First-principles data

TaTi2MoP4 in #25; PET-OMat-S (machine-learned potential); lowest optical phonon at the zone centre (negative if imaginary): 81.20 cm⁻¹
sellaite (MgF2), +1.5% shear strain between [001] and [110]; PBEsol; lowest optical phonon at the zone centre (negative if imaginary): 84.35 cm⁻¹; mean lattice thermal conductivity at 300 K: 20.06 W/(m K); lattice thermal conductivity across the c axis at 300 K: 16.66 W/(m K); lattice thermal conductivity along the c axis at 300 K: 26.87 W/(m K); mean lattice thermal conductivity at 300 K with a single isotope of each element: 20.34 W/(m K) [experimental value: unstrained MgF2 (P42/mnm): thermal conductivity = 14.6 W/(m K) (329 K), thermal conductivity = 21 W/(m K) (single crystal, in the basal plane), thermal conductivity = 0.21 W/(cm K) (single crystal, along c, at 273 or 293 K)]
PdAgN2 in #194; HSE06; lowest optical phonon at the zone centre (negative if imaginary): 36.91 cm⁻¹
In3Al4Sb7 in R3m; r2SCAN; lowest optical phonon at the zone centre (negative if imaginary): 24.62 cm⁻¹
WMnAl in #107; MACE-MPA-0 (machine-learned potential); lowest optical phonon at the zone centre (negative if imaginary): 141.0 cm⁻¹
TaTiAu8 in #65; r2SCAN; lowest optical phonon at the zone centre (negative if imaginary): 46.79 cm⁻¹
LaAl2Si2 in P-3m1; r2SCAN; lowest optical phonon at the zone centre (negative if imaginary): 136.1 cm⁻¹
Sr2AlGeP in P21/m; PET-OMAD-S (machine-learned potential); lowest optical phonon at the zone centre (negative if imaginary): 41.18 cm⁻¹; mean lattice thermal conductivity at 300 K: 1.324 W/(m K); mean lattice thermal conductivity at 300 K with a single isotope of each element: 1.330 W/(m K)